formula  symmetry  case  theory  remark  result
bixbyite Sc2O3  -  Si_i  r2SCAN with HSE06 band edges  a lower state may be missing; such peaks were too low in GaN  vertical emission energy for radiative hole capture by the 0 state 3.07 eV
Si  Fd-3m  Cl on an interstitial site at the Shockley partial with a 30° angle between Burgers vector and dislocation line, Burgers vector 1/6⟨112⟩, line along ⟨110⟩, glide plane (111), core structure: glide set, with its core atoms paired along the line, one defect per 15.4 Å of line  dielectric-dependent r2SCAN hybrid on r2SCAN geometries  the same calculation in r2SCAN missed its lab check  defect–dislocation binding energy at midgap EF, q = -1 at the core and q = +1 in the bulk, positive for attraction 2.16 eV
the reaction Mo(CH2CHCH2)(Cp)* → Mo(Cp)* + CH2CHCH2* on Mo(110)  -  -  optB88-vdW//rev-vdW-DF2  the same calculation in rev-vdW-DF2 missed its lab check  energy barrier for the surface reaction from the adsorbed initial state 0.49 eV
4H-SiC(0001), with one H on each top Si atom  -  reaction Si-H* + Hf(NMe2)4 → Si-Hf(NMe2)3* + HNMe2 (ligand exchange on a hydrogen-ended surface), slab model with a 0.98 nm² lateral cell  r2SCAN+rVV10  not checked against measurements; on the hexagonally stacked one of this polytype's two terraces  adsorption energy before reaction, E(adsorbed) − E(separated) -0.59 eV; reaction energy ΔE, separated reactants → separated products 0.38 eV
CCHCH(O)CHCHC* dissociation to CCHCHC(O)CHC* + H* at the (10-15) surface of ruthenium  -  -  harmonic transition-state theory on r2SCAN+rVV10//rev-vdW-DF2  the same calculation in rev-vdW-DF2 missed its lab check on barriers  log10(k1/s⁻¹), forward step, T = 200 °C 2.8; log10(k1/s⁻¹), forward step, T = 300 °C 4.7; log10(k1/s⁻¹), forward step, T = 400 °C 6.1; base-10 logarithm of the per-site reverse rate constant in s⁻¹ at 300 °C and unit coverages -3.8
Ta((CH3)3CN)(N(CH3)2)3(NH3) adsorbed on N-terminated ε-TaN(10-11)  -  -  rev-vdW-DF2  -  shortest Ta–N bond length between adsorbate and surface 2.11 Å; shortest adsorbate-surface Ta-Ta bond length 3.31 Å; shortest C–Ta bond length between adsorbate and surface 2.64 Å; shortest H–Ta bond length between adsorbate and surface 2.24 Å; shortest N–Ta bond length between adsorbate and surface 2.26 Å; maximum C–C bond distance in the adsorbate 1.55 Å
H-terminated Si(001)-(2×1) except at the reaction site  -  reaction SiHCl3(g) → SiCl3* + H* (dissociative adsorption; SiCl3 goes to the Si atom and H to the Ge atom) at the two atoms of one dimer (bare Si and bare Ge), slab model with a 2.36 nm² lateral cell  transition-state theory on rev-vdW-DF2//r2SCAN+rVV10  r2SCAN+rVV10 missed its lab check on barriers  log10(rate/s⁻¹) per free site from the gas at 1 Torr, 400 °C -1.4; log10(rate/s⁻¹) per free site from the gas at 1 Torr, 600 °C -0.8; log10(rate/s⁻¹) per free site from the gas at 1 Torr, 800 °C -0.3; log10(rate/s⁻¹) per free site from the gas at 1 Torr, 1000 °C 0.0; log10 of the rate coefficient in s⁻¹ for crossing the barrier out of the adsorbed state at 400 °C 7.0; log10 of the rate coefficient in s⁻¹ for crossing the barrier out of the adsorbed state at 600 °C 8.1
CaF2  Fm-3m  interstitial Ni, with the pure elements as reservoirs  HSE06  a lower state may be missing; a hybrid suits this metal reservoir poorly; not checked against measurements  formation energy (EF = Eg/2) 2.48 eV; ground-state defect charge for EF − EV = Eg/2 1 e; defect formation energy at the valence band maximum (q = +3) -7.48 eV; defect formation energy at the valence band maximum (q = +2) -6.95 eV; defect formation energy at the valence band maximum (q = +1) -2.24 eV; defect formation energy at the valence band maximum (q = 0) 5.26 eV
Hf0.5Zr0.5O2:La (6.25 cat%) in the monoclinic P21/c phase with compensating V_O on 1.56% of sites  -  film constrained in plane to the (111) net of the polar phase, biaxially strained by +3%, own lowest-energy orientation, alloy modeled by one Hf15Zr15La2O63 SQS  r²SCAN  not checked against measurements  one third of the trace of the static dielectric tensor at fixed strain 21.2; clamped out-of-plane static dielectric constant, long axis tilted ~55° and 2-fold axis ~55° from the film normal, the normal lying within the obtuse angle 21.0; mean optical dielectric constant 4.79; smallest principal static relative permittivity, strain-clamped 17.7; middle principal static relative permittivity at fixed strain 21.6; maximum principal static dielectric constant, strain-clamped 24.4
aluminum arsenide (AlAs)  -  boron interstitial migration, path: the lowest for long-range travel, charge +1  PBEsol  a rival form or path lies close; not checked against measurements  pressure derivative of the migration barrier, dE_m/dP -6.6 Å³; strain derivative of the migration barrier for biaxial strain in the (001) plane (tensile positive), minimum over orientations 26 meV/%; biaxial strain sensitivity of the activation energy for migration, (001) plane, tension positive, signed maximum over orientations 31 meV/%; smallest signed change in migration barrier per unit tensile strain over all orientations, uniaxial stress along [110] 3 meV/%; max. dE_m/dε over orientations (uniaxial stress ∥ [110], tensile ε > 0) 22 meV/%
adsorbed BH3 on Rh(111) with preadsorbed B at 23.8 atoms/nm²  -  slab area 1.01 × 10⁻¹⁴ cm² per cell  RPBE//rev-vdW-DF2  the same calculation in rev-vdW-DF2 missed its lab check on clean surfaces; the surface itself rearranges; the layer rearranges into a lower form than its reference; an adsorbed state may be short-lived; the layer has a lower arrangement that the search missed  adsorption energy ΔE_ads (exothermic negative) -1.74 eV; ΔΔE_ads vs. clean surface (positive = weaker binding) 0.30 eV
amorphous InGaZnO4  -  Zn atom (with a share of the trapped electrons; neighbours O at 2.02, 2.04 and 2.08 Å; nearest metal In at 2.63 Å; 2.39 Å from the defect) at interstitial H (charge -1; as a hydroxyl; nearest metals Ga at 2.2 Å, Zn at 2.4 Å, Ga at 2.4 Å, In at 2.9 Å and Ga at 3.0 Å)  r²SCAN  such values missed their lab check; a learned potential made the glass; metals trap two of the electrons, and in HSE06 such forms are almost never as stable as charge +1; includes a lasting rearrangement of the glass  nuclear quadrupole coupling constant C_Q of ⁶⁷Zn 47.0 MHz; quadrupolar asymmetry parameter ηQ 0.11
magnesium oxide (MgO)  -  As_O, μi = μi(pure element) for every species  HSE06  an unsure finite-size correction; not checked against measurements  defect formation energy at the valence band maximum (q = +5) 3.14 eV
Al-Lu compound Al2Lu  Fd-3m  Lu_i  r²SCAN  not checked against measurements; its lowest form is Lu on Al's site plus Al interstitial; a lower path may exist  ΔVm -6.1 Å³; Vineyard attempt frequency 5.1 THz; absolute value of the saddle-point imaginary phonon frequency 0.8 THz
amorphous In-Ga oxide (In:Ga = 1:1)  -  In atom (neighbours O at 2.03, 2.12, 2.13, 2.23 and 2.29 Å; nearest metal Ga at 3.09 Å; 2.73 Å from the defect) at interstitial H (charge +1; as a hydroxyl; nearest metals Ga at 2.4 Å, In at 2.7 Å, In at 2.8 Å, Ga at 3.1 Å and Ga at 3.3 Å)  r2SCAN ΔSCF  not checked against measurements; a learned potential made the glass; without the cell's charged background, about 0.2 eV higher per unit of positive charge  In 3d core-level binding energy shift relative to the In average in the defect-free film 0.26 eV
α-quartz SiO2  P3221  As on Si's site next to interstitial H, charge +1, spin 1/2, about C1 symmetry, nucleus: As with 4 O at 1.71 to 2.20 Å, part of the defect and with the most spin  HSE06  this charge is never the stable one  eQV_zz/h at the ⁷⁵As nucleus -76.8 MHz; electric field gradient asymmetry parameter 0.57; net spin within the atom's Voronoi cell 0.401 electrons; s-projected spin magnetization within the atom's PAW sphere 0.170 electrons; p-orbital spin population in the atom's PAW sphere 0.126 electrons; atomic d spin population ρd (PAW sphere) 0.006 electrons
BN on the mixed aluminum/cobalt-terminated CoAl (110) surface  -  -  optB88-vdW//rev-vdW-DF2  the same calculation in rev-vdW-DF2 missed its lab check  ΔEf (vs. BH3(g), NH3(g), H2(g)) -1.07 eV
Si–O bond-breaking step in the wet etching of SiO2 (modeled by the Si(OH)3-OSiH3 cluster) by aqueous HF with acetic acid  -  associative route in 1 M pre-associated etchant with 3 extra explicit solvent waters  ωB97M-V/C-PCM//B3LYP-D4  this method missed its lab check; in ωB97M-V/SMD it lies below a neighboring minimum, so is no barrier from that side  ΔG‡(TS2, H transfer) measured from the separated reactants at 25 °C 31.9 kJ/mol; Gibbs free energy change at 25 °C on going from the separated reactants to transition state 4 (breaking of the Si-O bond) 38.7 kJ/mol
Si segregated at the Σ3 (111)[1-10] symmetric tilt grain boundary in fcc Ir  -  A = 0.77 nm² per solute  r²SCAN  this method missed its lab check  min E_seg vs. substitutional solute in bulk Ir (E_seg < 0: segregation favored) -0.13 eV
monoclinic HfO2  P21/c  vacancy of O next to interstitial H, charge +1, on the O site with 3 Hf at 2.04 to 2.14 Å, atom: O with 4 Hf at 2.13 to 2.30 Å, 2.4 Å from the defect  r2SCAN ΔSCF  such values missed their lab check; the H fills the vacancy  O 1s XPS chemical shift vs. the equivalent site in the defect-free crystal 0.45 eV; O 1s core-level shift with respect to the site-averaged pristine bulk value 0.69 eV; O 1s BE shift due to initial-state effects, relative to the same lattice site in the pristine bulk 0.50 eV; final-state term of the O 1s CLS (referenced to the equivalent site in the defect-free bulk) -0.05 eV
alpha-Al2O3  R-3c  Fe_Al, neutral defect with 5 unpaired electrons  r²SCAN  -  on-site force constant of Fe along the softest direction 17.7 eV/Å²; intermediate principal on-site spring constant k_mid of iron 22.8 eV/Å²; largest eigenvalue of the on-site force-constant matrix of Fe 22.8 eV/Å²
perovskite-type SrTiO3 incorporating 2 H in the interstices and 1 vacancy on the Sr sublattice per 4 formula units  -  minimum-energy configuration among those sampled, fully optimized, Cm symmetry, a ≤ b ≤ c in pseudocubic notation  PBEsol on r2SCAN+rVV10 geometries  not checked against measurements  ⟨Z*aa⟩ of Sr 2.47 e; mean Born effective charge Z*bb of Sr 2.49 e; average dynamical effective charge of strontium in the c direction 2.67 e; ⟨Z*aa⟩ of Ti 7.02 e; mean Born effective charge Z*bb of Ti 6.18 e; average dynamical effective charge of titanium in the c direction 5.43 e
saddle point for the gas-phase HfF4 + SiH2Cl2 → HfHF3 + SiHCl2F ligand-exchange reaction  -  elementary reaction 2 of 2 in the spin-singlet route  ωB97X-D3(BJ)  -  absolute value of the imaginary frequency 57 cm-1; net charge of the first reactant fragment from Hirshfeld population analysis -0.11 e
180° domain wall on the (10-10) plane in wurtzite Al0.741Zn0.130Hf0.130N  -  zigzag inversion domain boundary (IDB*), single random configuration of 216 sites  r2SCAN+rVV10  -  lav(Al), domain interior 1.900 Å; lav(Zn), domain interior 2.042 Å; lav(Hf), domain interior 2.049 Å; Al mean bond length (domain wall) 1.895 Å; Zn mean bond length (domain wall) 2.033 Å; Hf mean bond length (domain wall) 2.073 Å
gaseous Ru(CO)2(N2)  -  name: dicarbonyl(dinitrogen)ruthenium  ωB97M-V//ωB97X-D3(BJ)  -  E(cation//cation) − E(cation//neutral) -0.21 eV; anion relaxation energy (E_relaxed − E_neutral geometry) -0.18 eV
gas-phase dissociative electron attachment e⁻ + MgCpBr → MgBr + Cp⁻  -  -  r2SCAN-D4//ωB97X-D3(BJ)  not checked against measurements  0 K thermochemical threshold energy 1.74 eV
reaction Mo(N(CH3)2)4* → Mo(N(CH3)2)3* + N(CH3)2* on Mo/N-terminated β-Mo2N(001)  -  -  RPBE//rev-vdW-DF2  this method puts whole depositions too far uphill  ΔrE for separately adsorbed species -1.81 eV
Cu-Al compound Cu2Al3  P-3m1  -  optB88-vdW//rev-vdW-DF2  not checked against measurements  Gf at 200 °C (harmonic phonon calculation) -0.177 eV per atom; Gf at 300 °C (harmonic phonon calculation) -0.177 eV per atom; Gf at 400 °C (harmonic phonon calculation) -0.176 eV per atom
gas-phase ion-pair formation e⁻ + AsMe2(SMe) → AsMe2⁺ + SMe⁻ + e⁻  -  -  CCSD(T)//ωB97X-D3(BJ)  not checked against measurements  0 K thermochemical threshold energy 8.67 eV
clean Co(0001)  -  reaction Ru(EtCp)2 → C14H17Ru* + H* (by C-H scission; Ru(EtCp)2 = bis(ethylcyclopentadienyl)ruthenium) at a full inhibitor layer of acetic acid (bound by AcOH → C2H3O2* + ½ H2; 6.8 per nm²), less one molecule per cell,, at a gas pressure of 10 Pa, in a 1.47 nm² simulation cell  transition-state theory on rev-vdW-DF2//r2SCAN+rVV10  not checked against measurements; with estimated vibrations  activation energy of the reaction from the adsorbed state, from the local Arrhenius slope at 250 °C 1.40 eV; log k (base 10, k in s⁻¹) for the surface reaction from the adsorbed state at 250 °C -0.4; log10 kr (reverse reaction, kr in s⁻¹) at 250 °C 10.1; log10 of the probability of reaction per gas-surface collision at 250 °C -11.6
Ni2In-type Zr2Al  -  r2SCAN-optimized geometry  PBEsol + Boltzmann transport with a constant mean free path  the same calculation in r2SCAN missed its lab check; a component's sign depends on the scattering that is assumed  ordinary low-field Hall coefficient RH for B ∥ a at 295 K (negative for electrons) -0.408 ×10⁻¹⁰ m³/C; low-field ordinary RH (295 K, H ∥ c) 3.42 ×10⁻¹⁰ m³/C; directional mean of the ordinary Hall coefficient for ωcτ ≪ 1 at 295 K (RH < 0 for electrons) 0.869 ×10⁻¹⁰ m³/C
monoclinic (P21/c) Hf0.5Zr0.5O2 with Al on 12.5% of the cation sites, Ce on 6.25% of the cation sites and compensating vacancies on 3.12% of the O sites  -  stress-free, one quasi-random Hf13Zr13Al4Ce2O62 cell  r2SCAN+rVV10  -  one third of the trace of the static dielectric tensor at fixed strain 19.3; smallest principal static relative permittivity, strain-clamped 16.5; middle principal static relative permittivity at fixed strain 19.5; maximum principal static dielectric constant, strain-clamped 21.8